Simulation summary

Compound & Case & Functional & Remark & Result \\
\hline
rutile-type TiO2 with 1 Ca on the Ti sublattice and 2 F on the O sublattice per 16-formula-unit cell & lowest in energy of the configurations sampled, zero-stress P1 structure, undistorted rutile axes a ≤ b, monodomain at 0 K with strain held fixed & PBEsol & the same calculation in r2SCAN+rVV10 missed its lab check; the rutile cell can't hold a distortion that may lower it; undoped rutile TiO2 comes out much too soft & Tr(ε_static)/3 216; static relative permittivity along the a axis 147; b-axis static dielectric constant 160; ε_c(0) 341 \\
anatase cell of 16 TiO2 units with 1 La and 1 Ta occupying Ti positions & space group C2, lowest-energy configuration sampled, fully relaxed at zero pressure, a ≤ b in the parent anatase frame, single domain, strain held fixed, 0 K & PBEsol & the same calculation in r2SCAN+rVV10 missed its lab check; the cell is polar, so this may be a frozen ferroelectric's response & Tr(ε_static)/3 36.8; static relative permittivity along the a axis 43.5; b-axis static dielectric constant 43.5; ε_c(0) 23.4 \\
P42/nmc-phase Hf0.5Zr0.5O2 whose cation sites are 3.12% Mg and whose O sites are 1.56% vacant, the vacancies compensating the dopant & film constrained in plane to the (111) net of the polar phase, biaxially strained by -3%, own lowest-energy orientation, alloy modeled by one Zr16Hf15MgO63 SQS & r²SCAN+rVV10 & this method missed its lab check; the tetragonal cell is distorted, and is tetragonal only on average & one third of the trace of the static dielectric tensor at fixed strain 24.8; clamped static out-of-plane κ for a fourfold axis about 55° to the film normal 24.0; smallest eigenvalue of the static ε_r tensor at zero strain change 16.8; intermediate principal static dielectric constant at constant strain 25.5; highest principal static relative permittivity at constant strain 32.2 \\
polar orthorhombic Hf0.5Zr0.5O2 whose cation sites are 6.25% Y and 3.12% Ce, with 1.56% of the O sites vacant to compensate & zero stress, one Zr15Hf14Y2CeO63 special quasirandom structure (SQS) & HSE06 & - & one third of the trace of the static dielectric tensor at fixed strain 23.5; long-axis (a) static dielectric constant, strain-clamped 20.3; b-axis static k value at fixed strain 24.6; static relative permittivity ε_r along the polar c-axis at constant strain 25.5 \\
Ti-doped polar orthorhombic Hf0.5Zr0.5O2 (Pca2₁) with Ti on 18.8% of cation sites & zero stress, one Hf13Zr13Ti6O64 special quasirandom structure (SQS) & PBEsol & - & one third of the trace of the static dielectric tensor at fixed strain 31.3; long-axis (a) static dielectric constant, strain-clamped 26.0; b-axis static k value at fixed strain 35.3; static relative permittivity ε_r along the polar c-axis at constant strain 32.5 \\
SrTiO3 with the perovskite structure & (111) film clamped to the lattice of CaRuO3, space group P-1, pseudocubic axes a ≤ b ≤ c, single domain at 0 K and fixed strain & PBEsol & the same calculation in r2SCAN+rVV10 missed its lab check; a very soft mode makes the permittivity uncertain normal to the film; functionals disagree over twofold along one direction; omits the quantum motion that keeps real SrTiO3 non-polar & Tr(ε_static)/3 470; out-of-plane ε(0) 750; static relative permittivity along the a axis 510; b-axis static dielectric constant 479; ε_c(0) 421 \\
monoclinic HfO2 (P21/c) in which strontium takes 6.25% of the metal sites by successively filling neighboring metal planes normal to the polar phase's c axis and is compensated by vacancies at 3.12% of the oxygen positions & relaxed lattice, Hf30Sr2O62 simulation cell & PBEsol & - & one third of the trace of the static dielectric tensor at fixed strain 18.0; smallest eigenvalue of the static ε_r tensor at zero strain change 15.5; intermediate principal static dielectric constant at constant strain 18.4; highest principal static relative permittivity at constant strain 20.1 \\
tetragonal (P42/nmc) Hf0.5Zr0.5O2 with Ca on 6.25% of the cation sites and compensating vacancies on 3.12% of the O sites & clamped to the polar phase's (111) plane at -2% biaxial strain, in its own lowest orientation, one quasi-random Hf15Zr15Ca2O62 cell & PBEsol & the same calculation in r2SCAN+rVV10 missed its lab check; the tetragonal cell is distorted, and is tetragonal only on average & one third of the trace of the static dielectric tensor at fixed strain 24.8; clamped static out-of-plane κ for a fourfold axis about 55° to the film normal 27.4; smallest eigenvalue of the static ε_r tensor at zero strain change 22.7; intermediate principal static dielectric constant at constant strain 24.0; highest principal static relative permittivity at constant strain 27.7 \\
polar orthorhombic (Pca21) Hf0.5Zr0.5O2 with Mg on 6.25% of the cation sites and compensating vacancies on 3.12% of the O sites & (001) film at -2% biaxial strain, one quasi-random Hf15Zr15Mg2O62 cell & r²SCAN+rVV10 & not checked against measurements & one third of the trace of the static dielectric tensor at fixed strain 23.3; ε_zz^S (static, z along the film normal) 28.6; mean high-frequency relative permittivity 4.77; long-axis (a) static dielectric constant, strain-clamped 19.0; b-axis static k value at fixed strain 22.3; static relative permittivity ε_r along the polar c-axis at constant strain 28.6 \\
polar ZrO2 (Pca2_1, No. 29) with 12.5% overall cation-site Y occupancy built up by successively filling adjacent cation layers parallel to the bc plane and 3.12% of the O positions left empty to compensate & relaxed lattice, Zr28Y4O62 simulation cell & r2SCAN & the polar phase is strongly distorted & one third of the trace of the static dielectric tensor at fixed strain 31.6; mean high-frequency relative permittivity 4.86; long-axis (a) static dielectric constant, strain-clamped 23.2; b-axis static k value at fixed strain 33.9; static relative permittivity ε_r along the polar c-axis at constant strain 37.7 \\
SrTiO3 (perovskite, 4 f.u. cell, 1 Hf in place of Ti) & pseudomorphic (001) film on LaNiO3, P4 structure, pseudocubic setting a ≤ b, monodomain, 0 K, strain held fixed & LDA & the same calculation in r2SCAN+rVV10 missed its lab check; for one orientation of the dopants; the cell is polar, so this may be a frozen ferroelectric's response; omits the quantum motion that keeps real SrTiO3 non-polar & Tr(ε_static)/3 45.5; out-of-plane ε(0) 39.6; static relative permittivity along the a axis 48.5; b-axis static dielectric constant 48.5; ε_c(0) 39.6 \\
polar Pca2₁ phase of ZrO2 with 3.12 cat.% Gd and F on 1.56% of anion sites & zero stress, one Zr31GdO63F special quasirandom structure (SQS) & PBEsol & - & one third of the trace of the static dielectric tensor at fixed strain 26.2; long-axis (a) static dielectric constant, strain-clamped 22.4; b-axis static k value at fixed strain 28.6; static relative permittivity ε_r along the polar c-axis at constant strain 27.5 \\
P42/nmc-phase Hf0.5Zr0.5O2 whose cation sites are 12.5% Sc and whose O sites are 3.12% vacant, the vacancies compensating the dopant & film constrained in plane to the (111) net of the polar phase, biaxially strained by -2%, own lowest-energy orientation, alloy modeled by one Hf14Zr14Sc4O62 SQS & PBEsol & the same calculation in r2SCAN+rVV10 missed its lab check & one third of the trace of the static dielectric tensor at fixed strain 37.3; clamped static out-of-plane κ for a fourfold axis about 55° to the film normal 44.0; smallest eigenvalue of the static ε_r tensor at zero strain change 21.9; intermediate principal static dielectric constant at constant strain 33.6; highest principal static relative permittivity at constant strain 56.4 \\
tetragonal (P42/nmc) Hf0.5Zr0.5O2 co-doped with Gd on 3.12% and Ga on 3.12% of the cation sites, with compensating vacancies on 1.56% of the O sites & zero stress, one Hf15Zr15GdGaO63 special quasirandom structure (SQS) & r2SCAN & the same calculation in r2SCAN+rVV10 missed its lab check; the tetragonal cell is distorted, and is tetragonal only on average & one third of the trace of the static dielectric tensor at fixed strain 43.5; smallest eigenvalue of the static ε_r tensor at zero strain change 19.4; intermediate principal static dielectric constant at constant strain 42.3; highest principal static relative permittivity at constant strain 68.9 \\
ZrO2 with the monoclinic P21/c structure and dual cation substitution by Gd (3.12%) and Ta (3.12%) & zero stress, one Zr30GdTaO64 special quasirandom structure (SQS) & HSE06 & - & one third of the trace of the static dielectric tensor at fixed strain 19.5; smallest eigenvalue of the static ε_r tensor at zero strain change 16.3; intermediate principal static dielectric constant at constant strain 20.3; highest principal static relative permittivity at constant strain 22.0 \\
a (110) superlattice of rock-salt SrO and BaO & 3 and 1 cation planes in turn, stress-free, space group Pmmm, pseudocubic axes a ≤ b, single domain at 0 K and fixed strain & PBEsol & not checked against measurements & Tr(ε_static)/3 36.7; out-of-plane ε_s 29.7; static relative permittivity along the a axis 38.7; b-axis static dielectric constant 38.7; ε_c(0) 32.8 \\
P42/nmc-phase ZrO2 whose cation sites are 6.25% Mg and whose O sites are 3.12% vacant, the vacancies compensating the dopant & film constrained in plane to the (111) net of the polar phase, biaxially strained by 0%, own lowest-energy orientation, alloy modeled by one Zr30Mg2O62 SQS & r2SCAN & the same calculation in r2SCAN+rVV10 missed its lab check & one third of the trace of the static dielectric tensor at fixed strain 38.4; clamped static out-of-plane κ for a fourfold axis about 55° to the film normal 38.5; smallest eigenvalue of the static ε_r tensor at zero strain change 20.7; intermediate principal static dielectric constant at constant strain 42.8; highest principal static relative permittivity at constant strain 51.6 \\
monoclinic (P21/c) Hf0.5Zr0.5O2 with S on 3.12% of the anion sites & stress-free, one quasi-random Hf16Zr16O62S2 cell & PBEsol & - & one third of the trace of the static dielectric tensor at fixed strain 20.7; smallest eigenvalue of the static ε_r tensor at zero strain change 16.9; intermediate principal static dielectric constant at constant strain 21.6; highest principal static relative permittivity at constant strain 23.7 \\
monoclinic P21/c phase of Hf0.25Zr0.75O2 with 4.69% uncompensated vacancies on the O sublattice & zero stress, one Zr24Hf8O61 special quasirandom structure (SQS) & LDA & not checked against measurements & one third of the trace of the static dielectric tensor at fixed strain 19.8; mean high-frequency relative permittivity 6.33; smallest eigenvalue of the static ε_r tensor at zero strain change 15.7; intermediate principal static dielectric constant at constant strain 20.8; highest principal static relative permittivity at constant strain 22.8 \\
Mg-doped m-ZrO2 (P21/c), 3.12 cat% Mg, with 1.56% compensating O vacancies & zero stress, one Zr31MgO63 special quasirandom structure (SQS) & LDA & - & one third of the trace of the static dielectric tensor at fixed strain 19.0; smallest eigenvalue of the static ε_r tensor at zero strain change 15.9; intermediate principal static dielectric constant at constant strain 19.8; highest principal static relative permittivity at constant strain 21.2 \\
polar orthorhombic (Pca21) HfO2 & (011) film at -1% biaxial strain & r²SCAN+rVV10 & not checked against measurements & one third of the trace of the static dielectric tensor at fixed strain 20.3; ε_zz^S (static, z along the film normal) 21.8; mean high-frequency relative permittivity 4.74; long-axis (a) static dielectric constant, strain-clamped 18.0; b-axis static k value at fixed strain 22.3; static relative permittivity ε_r along the polar c-axis at constant strain 20.6 \\
polar orthorhombic (Pca21) HfO2 with Ca on 3.12% of the cation sites and compensating vacancies on 1.56% of the O sites & (001) film at 0% biaxial strain, one quasi-random Hf31CaO63 cell & r2SCAN & not checked against measurements & one third of the trace of the static dielectric tensor at fixed strain 21.5; ε_zz^S (static, z along the film normal) 22.4; mean high-frequency relative permittivity 4.65; long-axis (a) static dielectric constant, strain-clamped 19.2; b-axis static k value at fixed strain 23.0; static relative permittivity ε_r along the polar c-axis at constant strain 22.4 \\
Co-doped m-Hf0.5Zr0.5O2 (P21/c), 3.12 cat% Co, with 1.56% compensating O vacancies & zero stress, one Zr16Hf15CoO63 special quasirandom structure (SQS) & r²SCAN+rVV10 & - & one third of the trace of the static dielectric tensor at fixed strain 18.2; smallest eigenvalue of the static ε_r tensor at zero strain change 15.1; intermediate principal static dielectric constant at constant strain 19.2; highest principal static relative permittivity at constant strain 20.4 \\
monoclinic (P21/c) HfO2 with Si on 12.5% of the cation sites & stress-free, one quasi-random Hf28Si4O64 cell & r²SCAN+rVV10 & the monoclinic phase is strongly distorted & one third of the trace of the static dielectric tensor at fixed strain 19.5; smallest eigenvalue of the static ε_r tensor at zero strain change 15.0; intermediate principal static dielectric constant at constant strain 19.9; highest principal static relative permittivity at constant strain 23.7 \\
polar orthorhombic (Pca21) Hf0.5Zr0.5O2 with Y on 6.25% of the cation sites and compensating vacancies on 1.56% of the O sites & zero stress, one Hf15Zr15Y2O63 special quasirandom structure (SQS) & PBEsol & - & one third of the trace of the static dielectric tensor at fixed strain 24.2; long-axis (a) static dielectric constant, strain-clamped 21.1; b-axis static k value at fixed strain 25.9; static relative permittivity ε_r along the polar c-axis at constant strain 25.5 \\
tetragonal (P42/nmc) Hf0.5Zr0.5O2 doped with 12.5 at.% Ti (cation basis) & film constrained in plane to the (001) net of the polar phase, biaxially strained by 0%, own lowest-energy orientation, alloy modeled by one Hf14Zr14Ti4O64 SQS & r²SCAN+rVV10 & this method missed its lab check; the tetragonal cell is distorted, and is tetragonal only on average & one third of the trace of the static dielectric tensor at fixed strain 40.0; out-of-plane static dielectric constant (constant strain, c axis in plane) 51.1; smallest eigenvalue of the static ε_r tensor at zero strain change 18.7; intermediate principal static dielectric constant at constant strain 46.2; highest principal static relative permittivity at constant strain 54.9 \\
tetragonal (P42/nmc) ZrO2 with La on 6.25% of the cation sites and compensating vacancies on 1.56% of the O sites & clamped to the polar phase's (111) plane at -1% biaxial strain, in its own lowest orientation, one quasi-random Zr30La2O63 cell & LDA & the same calculation in r2SCAN+rVV10 missed its lab check; functionals disagree widely & one third of the trace of the static dielectric tensor at fixed strain 44.0; clamped static out-of-plane κ for a fourfold axis about 55° to the film normal 49.3; smallest eigenvalue of the static ε_r tensor at zero strain change 23.2; intermediate principal static dielectric constant at constant strain 42.7; highest principal static relative permittivity at constant strain 66.3 \\
Nd-doped m-HfO2 (P21/c), 12.5 cat% Nd, with 3.12% compensating O vacancies & zero stress, one Hf28Nd4O62 special quasirandom structure (SQS) & LDA & - & one third of the trace of the static dielectric tensor at fixed strain 17.7; smallest eigenvalue of the static ε_r tensor at zero strain change 15.2; intermediate principal static dielectric constant at constant strain 18.3; highest principal static relative permittivity at constant strain 19.8 \\
monoclinic (P21/c) HfO2 with Sc on 3.12% of the cation sites and F on 1.56% of the anion sites & stress-free, one quasi-random Hf31ScO63F cell & HSE06 & - & one third of the trace of the static dielectric tensor at fixed strain 16.8; smallest eigenvalue of the static ε_r tensor at zero strain change 14.2; intermediate principal static dielectric constant at constant strain 17.3; highest principal static relative permittivity at constant strain 18.9 \\
polar orthorhombic (Pca21) ZrO2 with N on 3.12% of the anion sites and compensating vacancies on 1.56% of the O sites & (111) film at 0% biaxial strain, Zr32O61N2 cell & r²SCAN+rVV10 & not checked against measurements & one third of the trace of the static dielectric tensor at fixed strain 25.0; ε_zz^S (static, z along the film normal) 25.5; mean high-frequency relative permittivity 5.14; long-axis (a) static dielectric constant, strain-clamped 21.5; b-axis static k value at fixed strain 26.1; static relative permittivity ε_r along the polar c-axis at constant strain 27.4 \\
t-ZrO2 (space group P42/nmc) with uncompensated vacancies on 3.12% of the O sublattice & pseudomorphic to the polar phase's (111) plane biaxially strained by 0%, adopting its own minimum-energy orientation, Zr32O62 cell & LDA & the same calculation in r2SCAN+rVV10 missed its lab check & one third of the trace of the static dielectric tensor at fixed strain 41.5; clamped static out-of-plane κ for a fourfold axis about 55° to the film normal 42.1; smallest eigenvalue of the static ε_r tensor at zero strain change 20.4; intermediate principal static dielectric constant at constant strain 48.7; highest principal static relative permittivity at constant strain 55.4 \\
polar orthorhombic Hf0.5Zr0.5O2 whose cation sites are 12.5% Y and 6.25% Ce, with 3.12% of the O sites vacant to compensate & zero stress, one Hf13Zr13Y4Ce2O62 special quasirandom structure (SQS) & r²SCAN+rVV10 & the polar phase is strongly distorted; a more distorted form of the stress-free polar phase is lower & one third of the trace of the static dielectric tensor at fixed strain 28.1; long-axis (a) static dielectric constant, strain-clamped 23.0; b-axis static k value at fixed strain 27.3; static relative permittivity ε_r along the polar c-axis at constant strain 34.0 \\